Formula	Symmetry	System	Functional	Intragranular κ_lat along the a axis (grain size 100 nm) [W/m-K]	κ_L along b in a single 100 nm grain [W/m-K]	κ_L ∥ c (within one 100 nm grain) [W/m-K]
WLa2BaO7	P21/c	at T = 300 K	r2SCAN	1.6	1.8	1.8
Y2CaTe4	Imma	at T = 300 K	r2SCAN+rVV10	2.6	1.8	2.3
CaLa2S4	I-42d	at 600 K	r2SCAN	0.88	0.88	0.80
PdNb2Se2S4	C2/m	at T = 600 K	r2SCAN+rVV10	0.73	9.2	3.3
kermesite (Sb2OS2)	-	at T = 300 K	r2SCAN+rVV10	1.0	3.6	0.86
KPO2NH	R-3	at T = 300 K	r2SCAN	0.76	0.76	0.94
SrGe2O5	P-1	at 300 K	r2SCAN	3.2	3.6	3.8
AlBeLa3S7	P63	at T = 600 K	r2SCAN	0.83	0.83	1.5
BaMn3P3O12	Imma	at T = 600 K	r2SCAN+U	1.6	1.2	1.8
ordered CdTe0.5S0.5	I-42d	at T = 300 K	r2SCAN+rVV10	1.9	1.9	1.7
diopside-type MgCaGe2O6	-	at T = 600 K	r2SCAN	1.9	1.6	2.6
SnZr2Ca3N6	C2/m	at T = 300 K	r2SCAN	5.9	5.6	4.1